Simulation summary

[DFT (PBEsol)] Li₂NbBiO₆ (space group R3, rhombohedral) (remark: doubtful: it includes the strain energy of another functional's geometry): heat of formation = -1.89 eV atom⁻¹
[PBE+D3(BJ)] BiSbSeTe₂, two-dimensional crystal (remark: doubtful: it includes the strain energy of another functional's geometry): heat of formation = -0.13 eV atom⁻¹
[DFT (PBEsol)] CsKAgSbCl₆ (space group P4₂/mmc, tetragonal): heat of formation = -1.28 eV atom⁻¹
[DFT-LDA] CaLaC₁₂ (space group P4/mmm, tetragonal) (remark: doubtful: it includes the strain energy of another functional's geometry): heat of formation = 1.63 eV atom⁻¹
[PBE+U] AgMn2TlO4 (space group P63/mmc): heat of formation = -1.42 eV atom⁻¹
[PET-OMat-S (machine-learned potential)] Nb₂CN (space group Fd3̄m, cubic): heat of formation = -0.78 eV atom⁻¹
[TPSS] Co₂AlSi₂ (space group P3̄m1, trigonal) (remark: doubtful: it includes the strain energy of another functional's geometry): heat of formation = -0.55 eV atom⁻¹
[DFT (PBEsol)] Rb₂PbO₃ (space group Cmcm, orthorhombic): heat of formation = -1.28 eV atom⁻¹
[DFT (PBE)] CdHg4STe4 (space group Imm2): heat of formation = -0.25 eV atom⁻¹
[r2SCAN meta-GGA] FeCoNi (space group I4mm, tetragonal) (remark: doubtful: it includes the strain energy of another functional's geometry): heat of formation = -0.03 eV atom⁻¹
[AM05] Ta₅SiC₆ (space group P31m, trigonal) (remark: doubtful: it includes the strain energy of another functional's geometry): heat of formation = -0.23 eV atom⁻¹
[PBE+U] Ho₂Gd₃Ga₃ (space group P6₃/mcm, hexagonal): heat of formation = -0.46 eV atom⁻¹
[DFT (PBE)] ZnF₂ (space group Pbcn, orthorhombic): heat of formation = -2.34 eV atom⁻¹ [expt.: ZnF2 (P42/mnm): formation enthalpy = -764.4 kJ/mol, or -2.641 eV/atom (298 K, fluorine bomb calorimetry)]
[DFT (PBE)] WPtS₂Se₂ (space group P2/m, monoclinic) (remark: doubtful: it includes the strain energy of another functional's geometry): heat of formation = -0.24 eV atom⁻¹
[r2SCAN meta-GGA] TaSi₂ (space group P6/mmm, hexagonal) (remark: doubtful: it includes the strain energy of another functional's geometry): heat of formation = 0.08 eV atom⁻¹ [expt.: TaSi2 (P6222): formation enthalpy = -119.2 kJ/mol (298 K)]
[SevenNet-0 (machine-learned potential)] CuNbO₃ (space group R3̄c, rhombohedral): heat of formation = -1.84 eV atom⁻¹
[DFT (PBE)] Ni6Sn4C (space group P63/mmc): heat of formation = -0.13 eV atom⁻¹
[rev-vdW-DF2] B₂NSb (space group P6̄m2, hexagonal): heat of formation = 1.59 eV atom⁻¹
[MACE-MPA-0 (machine-learned potential)] LiSbSeTe, two-dimensional crystal: heat of formation = -0.52 eV atom⁻¹
[DFT (PBE)] SrFe9Si5 (space group P63/mmc): heat of formation = -0.29 eV atom⁻¹
[DFT-LDA] IrNiSi (space group F4̄3m, cubic): heat of formation = -0.01 eV atom⁻¹
[LAK] NiCu₂AuSn₂ (space group I4mm, tetragonal): heat of formation = 0.06 eV atom⁻¹
[DFT (PBEsol)] PbSrTi2O6 (space group P4mm): heat of formation = -2.84 eV atom⁻¹
[DFT (PBEsol)] SiGe (space group P3m1, trigonal): heat of formation = 0.02 eV atom⁻¹
[PBE+U] KNiAsO₄ (space group R3̄, rhombohedral): heat of formation = -1.81 eV atom⁻¹
[PET-MAD-S 1.6 (machine-learned potential)] LiPt₄Au₂Cd (space group Pmmm, orthorhombic): heat of formation = -0.19 eV atom⁻¹
[PBE+D3(BJ)] CsP₂BiSe₆ (space group P2₁, monoclinic) (remark: doubtful: it includes the strain energy of another functional's geometry): heat of formation = -0.40 eV atom⁻¹
[DFT (PBEsol)] SrRuO₃ (space group Cmcm, orthorhombic): heat of formation = -1.85 eV atom⁻¹
[DFT (PBE)] LaLuO3 (space group R-3c): heat of formation = -3.41 eV atom⁻¹
[r2SCAN meta-GGA] HfZr₂SiN₄ (space group Pmm2, orthorhombic): heat of formation = -1.35 eV atom⁻¹
[PET-OMat-S (machine-learned potential)] LiMgP (space group P4/nmm, tetragonal): heat of formation = -0.70 eV atom⁻¹
[PET-OMAD-S (machine-learned potential)] W₅MoN₆ (space group Pmm2, orthorhombic): heat of formation = -0.34 eV atom⁻¹